With r2SCAN with semicore states, we obtain for a Zn atom (bonded to 4 O at 1.87 to 2.12 Å) in low-density amorphous structure of InGaZnO4 at 5.53 grams per cubic centimetre (quenched sample no. 5, free of defects) (remark: such values missed their lab check; a learned potential made the glass) a ⁶⁷Zn quadrupolar coupling constant C_Q of -25.0 MHz.
Calculations on a Zn atom (bonded to 4 O; to 5 O without the defect; 2.59 Å from the defect) at interstitial H (charge +1; as a hydroxyl; nearest metals Zn at 2.5 Å, Zn at 2.5 Å, Zn at 2.6 Å, Zn at 2.6 Å and Zn at 2.6 Å) in amorphous In-Zn mixed oxide with a molar In-to-Zn ratio of 1:3 with HSE06 on r2SCAN geometries (remark: such values missed their lab check; a learned potential made the glass; includes a lasting rearrangement of the glass) yield a ⁶⁷Zn quadrupolar coupling constant C_Q of -16.5 MHz.
With r2SCAN, we obtain for a Zn atom (bonded to 4 O at 1.92 to 2.07 Å) in amorphous In-Ga-Zn oxide (In:Ga:Zn = 1:1:2) (defect-free, quenched sample 5) (remark: such values missed their lab check; a learned potential made the glass) a ⁶⁷Zn quadrupolar coupling constant C_Q of -20.5 MHz and an EFG tensor asymmetry of 0.15.
With HSE06 on r2SCAN geometries, we obtain for a Zn atom (bonded to 4 O; 3.94 Å from the defect) at an O vacancy holding one H (charge -1; as H on metal; the missing O was bonded to 2 Ga and 1 Zn; nearest metals Ga at 1.7 Å, Zn at 1.8 Å, Ga at 2.5 Å, Zn at 3.1 Å and Zn at 3.3 Å) in amorphous Ga-Zn mixed oxide with a molar Ga-to-Zn ratio of 1:5 (remark: such values missed their lab check; a learned potential made the glass; metals trap two of the electrons, and in HSE06 such forms are almost never as stable as charge +1) a ⁶⁷Zn quadrupolar coupling constant C_Q of 20.7 MHz.
With HSE06 on r2SCAN geometries, we obtain for a Zn atom (bonded to 5 O; 3.45 Å from the defect) at an O vacancy holding one H (charge +1; as H on metal; the missing O was bonded to 2 In and 1 Ga; nearest metals Ga at 1.7 Å, In at 2.2 Å, In at 2.3 Å, Zn at 2.7 Å and Zn at 3.5 Å) in amorphous indium gallium zinc oxide with an atomic ratio of In:Ga:Zn = 4:2:3 (remark: such values missed their lab check; a learned potential made the glass; the sign means little, as η is near 1) a ⁶⁷Zn quadrupolar coupling constant C_Q of 14.4 MHz.
With r2SCAN, we obtain for a Zn atom (bonded to 3 O and 1 H; to 4 O without the defect; 1.75 Å from the defect) at interstitial H (charge -1; as H on metal; nearest metals Zn at 1.7 Å, Zn at 1.8 Å, Zn at 2.2 Å, Zn at 2.7 Å and Zn at 2.9 Å) in amorphous indium gallium zinc oxide with an atomic ratio of In:Ga:Zn = 1:1:4 (remark: such values missed their lab check; a learned potential made the glass; usually not the lowest form at this charge) a ⁶⁷Zn quadrupolar coupling constant C_Q of 12.5 MHz and an EFG tensor asymmetry of 0.66.
Calculations on a Zn atom (bonded to 5 O; to 4 O without the defect; 2.52 Å from the defect) at interstitial H (charge -1; as a hydroxyl; nearest metals Zn at 2.5 Å, In at 2.7 Å, Ga at 2.7 Å, Ga at 2.9 Å and Ga at 3.0 Å) in amorphous indium gallium zinc oxide with an atomic ratio of In:Ga:Zn = 2:1:2 with HSE06 on r2SCAN geometries (remark: such values missed their lab check; a learned potential made the glass; it may ionize in a larger cell; metals trap two of the electrons, and in HSE06 such forms are almost never as stable as charge +1; includes a lasting rearrangement of the glass) yield a ⁶⁷Zn quadrupolar coupling constant C_Q of -17.2 MHz.
Calculations on a Zn atom (bonded to 3 O and 1 H; to 4 O without the defect; 1.78 Å from the defect) at an O vacancy holding two H (charge 0; as two H on metals; the missing O was bonded to 1 In, 1 Ga and 2 Zn; nearest metals Ga at 1.8 Å, Zn at 1.8 Å, Zn at 2.5 Å, In at 2.9 Å and Zn at 3.5 Å) in amorphous In-Ga-Zn oxide (In:Ga:Zn = 1:3:6) with r2SCAN (remark: such values missed their lab check; a learned potential made the glass; includes a lasting rearrangement of the glass) yield a ⁶⁷Zn quadrupolar coupling constant C_Q of 25.4 MHz and an EFG tensor asymmetry of 0.46.